DFT results

compound, symmetry, case, method, result, measured
monoclinic Zn4AsPN6, "Cm, monoclinic", +1% biaxial strain in the (010) plane, DFT-r2SCAN, lattice parameter a 5.566 Å; unit-cell parameter b 9.393 Å; c 5.096 Å; crystal density 5.627 g/cm³; avg. NN distance rNN 1.801 Å; shortest P–neighbor distance in the first coordination shell 1.623 Å, -
zinc blende CdTe, "F-43m, cubic", -2% biaxial strain in the (111) plane, DFT-r2SCAN, lattice parameter a 6.508 Å; crystal density 5.790 g/cm³; avg. NN distance rNN 2.815 Å; shortest Te–neighbor distance in the first coordination shell 2.815 Å; maximum distance from Te to its first-shell neighbors 2.829 Å; strain along the (111) plane normal 1.636 %, "unstrained CdTe (cubic, F-43m): density 5.87 g/cm³ (300 K); unstrained CdTe (zincblende, F-43m): a = 6.481 Å (298 K)"
orthorhombic La2Zn3Ge, "Pmm2, orthorhombic", -, DFT-r2SCAN, lattice parameter a 4.237 Å; unit-cell parameter b 4.334 Å; c 7.664 Å; crystal density 6.449 g/cm³; avg. NN distance rNN 2.757 Å, -
tetragonal Ti2MoCu, "P4/mmm, tetragonal", -, DFT-r2SCAN, lattice parameter a 3.174 Å; c 5.983 Å; crystal density 7.030 g/cm³; avg. NN distance rNN 2.689 Å, -
Mg2Sc2Zr, I4/mmm, -, DFT-r2SCAN, lattice parameter a 3.258 Å; c 22.14 Å; crystal density 3.248 g/cm³; avg. NN distance rNN 3.154 Å, -
rhombohedral Nb2V3Al, "R-3m, rhombohedral", -, DFT-r2SCAN, lattice parameter a 4.907 Å; c 13.13 Å; crystal density 6.652 g/cm³; avg. NN distance rNN 2.623 Å; shortest Nb–neighbor distance in the first coordination shell 2.884 Å; maximum distance from Nb to its first-shell neighbors 3.296 Å, -
tetragonal TaNb6Pd, "I4/mmm, tetragonal", -, DFT-r2SCAN, lattice parameter a 4.639 Å; c 13.09 Å; crystal density 9.956 g/cm³; avg. NN distance rNN 2.807 Å, -
orthorhombic AlBN2, "Pmn21, orthorhombic", +3% biaxial strain in the (100) plane, DFT-r2SCAN, lattice parameter a 2.794 Å; unit-cell parameter b 5.167 Å; c 4.653 Å; crystal density 3.253 g/cm³; avg. NN distance rNN 1.676 Å; shortest N–neighbor distance in the first coordination shell 1.580 Å, -